Calculated properties

| compound | symmetry | method | remark | magnetization M [μB/atom] |
|---|---|---|---|---|
| intermetallic Co7Pt6 | R-3m | r2SCAN | - | 1.2 |
| ordered Hg0.25Cd0.75Se | P-4m2 | r2SCAN+rVV10 | - | 0.0 |
| Cr3VO6 | R-3 | r2SCAN+U+rVV10 | - | 0.0 |
| HoRh3B2 (holmium rhodium boride) | P6/mmm | r2SCAN | 4f moments left out | 0.0 |
| LaScPd2SnTe | P-4m2 | PBEsol | - | 0.0 |
| intermetallic TiNiPd2 | Cmcm | r2SCAN | - | 0.0 |
| InSBr (indium thiobromide) | Pbca | HSE06 | - | 0.0 |
| Ga7Ti2V7O32 | P1 | r2SCAN | - | 0.0 |